We ran DFT-LDA on tetragonal ScZr2MgN (P4/mmm, #123) (biaxially strained by +2.4% in the (001) plane) and found that its near-Fermi-level density of states (DOS, window half-width ≈ 0.2 eV) is 0.506 states/eV per atom, its E_strain is 17.73 meV per atom and its half-trace of the in-plane stress tensor (compression negative) is 6.558 GPa.